| Formula | Symmetry | Functional | Polycrystalline shear modulus in the Voigt-Reuss-Hill approximation [GPa] | VRH-averaged elastic modulus E [GPa] | C11 [GPa] | C12 [GPa] | C13 [GPa] | C33 [GPa] |
|---|---|---|---|---|---|---|---|---|
| tetragonal NiNdSi3 | I4mm, No. 107 | SevenNet-0 (machine-learned potential) | 31.69 | 86.78 | 151.4 | 89.96 | 89.09 | 156.2 |
| Ta2V3Re | R-3m | PET-OMat-S (machine-learned potential) | 92.82 | 244.6 | 328.1 | 152.2 | 169.8 | 383.5 |